First-principles data

Compound & Space group & Method & Density [g/cc] & Decomposition energy ΔE$_d$ (compound minus competing phases) [meV per atom] & Cohesion energy [eV per atom] & Electronic DOS g(E$_F$) [per eV per atom] \\
\hline
Rh$_3$V$_{13}$ & Pm$\bar{3}$m & r2SCAN & 7.65 & 20 & 5.08 & 0.42 \\